ωB97X-D3(BJ) run on gaseous NiMe2(tmeda)⁻, doublet, in loosely held pieces, anion of: dimethyl(tetramethylethylenediamine)nickel finished: minimum interatomic separation between Ni and C = 1.999 angstrom, minimum interatomic separation between Ni and N = 4.218 angstrom